First-principles data

hybrid DFT (HSE06) run on RbLaF4 (space group Pnma) finished: computed band gap = 9.1 eV
DFT (r2SCAN) run on LiCa2Pt4Ge3 (space group P-4m2) finished: wavelength of the dip in R(λ) = 400 nm, reflectivity at the dip = 36 %
DFT (r2SCAN) run on CsSr(CO3)2 (space group C2/c) finished: μ_0M = 0.070 T, degree of spin polarisation at the Fermi energy = -100 %
DFT (r2SCAN) run on SrFe2Ga9 (space group P6/mmm) finished: Drude plasma frequency = 2.40 eV, root-mean-square Fermi velocity = 5.66 ×10⁵ m/s, figure of merit ρ_0λ = 52.7 ×10⁻¹⁶ Ω m², lowest Drude plasma frequency = 2.25 eV, max. plasma freq. = 2.68 eV, resistivity × MFP along the best axis = 33.1 ×10⁻¹⁶ Ω m²
DFT (r2SCAN) run on Ba3Ga3N5 (space group C2/c) finished: n(Ba 5p) per atom summed over filled states = 5.9, normalized first moment of the occupied Ba 5p projected density of states about the VBM = -12.34 eV, n(Ga 4s) per atom summed over filled states = 0.8, normalized first moment of the occupied Ga 4s projected density of states about the VBM = -7.22 eV, n(Ga 4p) per atom summed over filled states = 1.1, normalized first moment of the occupied Ga 4p projected density of states about the VBM = -3.02 eV
DFT (r2SCAN) run on Pd3Pt2Ga2 (space group C2/m) finished: unscreened Drude ħω_p = 5.61 eV, minimum unscreened plasma energy over polarizations = 5.23 eV, plasmonic figure of merit −ε′/ε″ at 633 nm = 0.35, solar absorptance α_s (opaque) = 35 %, visible light transmittance of a 10 nm film = 25 %, width of the photon-energy range with hyperbolic dispersion = 0.00 eV
DFT (r2SCAN) run on CaPdGa4 (space group Pmma) finished: CIELAB lightness L* = 86, color coordinate a* = -1, b* (CIELAB color) = 0.00, C* value in CIELAB color space = 1
hybrid DFT (HSE06) run on CoMnSeO6 (space group C2/c) finished: computed smallest valence-to-conduction band separation at the same k-point = 1.71 eV
DFT (r2SCAN) run on HfNi5P4 (space group Immm) finished: unscreened Drude ħω_p = 3.93 eV, minimum unscreened plasma energy over polarizations = 2.80 eV, lowest plasmon energy = 20.07 eV, solar absorptance α_s (opaque) = 45 %, visible light transmittance of a 10 nm film = 28 %, width of the photon-energy range with hyperbolic dispersion = 0.00 eV
DFT (r2SCAN) run on RbTh2(PO4)3 (space group C2/c) finished: ΔE_f = -3.1 eV per atom
DFT (r2SCAN) run on Sr3Ag4In4 (space group Immm) finished: n(Ag 4d) per atom summed over filled states = 9.8, centre of gravity of the occupied Ag 4d states with respect to the Fermi energy = -5.15 eV, n(In 5s) per atom summed over filled states = 1.4, centre of gravity of the occupied In 5s states with respect to the Fermi energy = -5.44 eV, n(In 5p) per atom summed over filled states = 2.6, centre of gravity of the occupied In 5p states with respect to the Fermi energy = -2.34 eV
DFT (r2SCAN) run on KTm2Cu3Se5 (space group Cmcm) finished: m_e* along a = 0.24 m_e, electron effective mass along [010] = 0.94 m_e, electron mass parallel to the c-axis = 1.2 m_e
DFT (r2SCAN) run on Sc7Co2Te2 (space group Imm2) finished: nearest-neighbour bond length d(Sc–Co) = 2.59 Å, nearest-neighbour bond length d(Sc–Te) = 2.96 Å
DFT (r2SCAN) run on Hf2Mn4Ga3C3 (space group C2/c) finished: average Bader charge of Hf = 1.78 e, average Bader charge of Mn = 0.74 e, average Bader charge of Ga = -0.53 e, average Bader charge of C = -1.64 e
DFT (r2SCAN) run on LiAg2CuCl4 (space group Pmn21) finished: mean Bader atomic volume of lithium = 3.6 Å³, mean Bader atomic volume of silver = 23.6 Å³, mean Bader atomic volume of copper = 14.9 Å³, mean Bader atomic volume of chlorine = 29.3 Å³
DFT (r2SCAN) run on Sn2P3O10 (space group P2_1/m) finished: average Bader charge of Sn = 1.82 e, average Bader charge of P = 3.89 e, average Bader charge of O = -1.53 e
DFT (r2SCAN) run on Ca3Mg2Ag (space group Cmmm) finished: real part of the dielectric function at 633 nm = -6.8, imaginary part of the dielectric function at 633 nm = 6.7
DFT (r2SCAN) run on HfTi6Nb (space group Amm2) finished: Drude plasma frequency = 1.59 eV, root-mean-square Fermi velocity = 1.32 ×10⁵ m/s, figure of merit ρ_0λ = 29.6 ×10⁻¹⁶ Ω m², lowest Drude plasma frequency = 1.43 eV, max. plasma freq. = 1.82 eV, resistivity × MFP along the best axis = 21.4 ×10⁻¹⁶ Ω m²
DFT (r2SCAN) run on EuMgGa3 (space group I-4m2) finished: n(Eu 5d) per atom summed over filled states = 1.7, centre of gravity of the occupied Eu 5d states with respect to the Fermi energy = -2.86 eV, n(Eu 4f) per atom summed over filled states = 6.8, centre of gravity of the occupied Eu 4f states with respect to the Fermi energy = -0.38 eV, n(Ga 4s) per atom summed over filled states = 1.1, centre of gravity of the occupied Ga 4s states with respect to the Fermi energy = -6.77 eV
DFT (r2SCAN) run on Li2SrCeF8 (space group I-4) finished: bulk modulus K = 69 GPa
DFT (r2SCAN) run on Ti3Pt2Si3 (space group Cmcm) finished: optical reflectivity R at 450 nm = 48 %, optical reflectivity R at 550 nm = 48 %, optical reflectivity R at 633 nm = 52 %, optical reflectivity R at 650 nm = 53 %
DFT (r2SCAN) run on Ag2Au2In (space group C2/m) finished: average imaginary part of the interband relative permittivity (800–2500 nm) = 37
DFT (r2SCAN) run on La3Ni2As2N3 (space group I4/mmm) finished: wavelength of the dip in R(λ) = 720 nm, reflectivity at the dip = 24 %
r²SCAN+rVV10 run on Tl2In3GaI6 (space group C2/m) finished: energy above the hull (EAH) = 71 meV per atom, energy of cohesion = 2.54 eV per atom, mass per unit volume = 5.47 g/cm^3, formation energy with SOC = -0.468 eV per atom
DFT (r2SCAN) run on MgIn4Ga (space group C2/m) finished: ΔE_f = 0.0 eV per atom
hybrid DFT (HSE06) run on C30H34 (space group P-1) finished: computed smallest valence-to-conduction band separation at the same k-point = 2.25 eV, computed E_g^SOC = 2.22 eV
DFT (r2SCAN) run on KYb(BH4)4 (space group C2/c) finished: magnitude of m_s(Yb) with SOC = 0.83 μB
r²SCAN+rVV10 run on CsTl2ZrBr8 (space group P2/m) finished: Drude plasma frequency = 2.02 eV, root-mean-square Fermi velocity = 10.6 ×10⁵ m/s, figure of merit ρ_0λ = 128 ×10⁻¹⁶ Ω m², lowest Drude plasma frequency = 0.01 eV, max. plasma freq. = 3.49 eV, resistivity × MFP along the best axis = 42.7 ×10⁻¹⁶ Ω m²
DFT (r2SCAN) run on SrAg3Au2 (space group P6/mmm) finished: interband imaginary permittivity ε″ at 0.5 eV = 16, interband imaginary permittivity ε″ at 0.75 eV = 10, interband imaginary permittivity ε″ at 1 eV = 9.2, interband imaginary permittivity ε″ at 1.25 eV = 8.9, interband imaginary permittivity ε″ at 1.5 eV = 9.9, interband imaginary permittivity ε″ at 2 eV = 11
DFT (r2SCAN) run on HfCrCo4 (space group F-43m) finished: N(E_F) = 1.23 per eV per atom
r²SCAN+U run on FeV(PO4)2F2 (space group P-1) finished: electron effective mass in a direction tilted 2 degrees from the a axis = 1.8 m_e, electron mass 20° off the [1−1−1] direction = 15 m_e, m_e* at 13° from the (010) plane normal = 20 m_e
DFT (r2SCAN) run on alpha-Ca(BH4)2 (space group Fddd) finished: electron density-of-states effective mass = 0.71 m_e, N_c at 300 K = 1.5e+19 per cm³, energy separation between the two lowest conduction bands = 0.62 eV, hole effective mass m_p* = 1.4 m_e, hole DOS effective mass = 1.7 m_e, hole effective density of states (Nv) at 300 K = 5.7e+19 per cm³